Calculated properties

* 4H-CSi, complex of vanadium on the Si site and a C monovacancy, 4H polytype, charge +1, spin 1, on the hexagonal site of C and the hexagonal site of Si, about C3v symmetry, nucleus: V with 3 C at 2.01 to 2.02 Å, part of the defect and with the most spin: r2SCAN on HSE06 geometries net spin on the atom (in its Voronoi cell) 1.621 electrons
* monoclinic HfO$_{2}$, F-Sc pair (F$_{\mathrm{O}}$–Sc$_{\mathrm{Hf}}$), charge -1, spin 1/2, on the O site with 3 Hf at a mean 2.08 Å, about C1 symmetry, nucleus: Hf with 7 O at 2.07 to 2.24 Å, 3.22 Å from the atom with the most spin: PBEsol on HSE06 geometries net spin on the atom (in its Voronoi cell) 0.137 electrons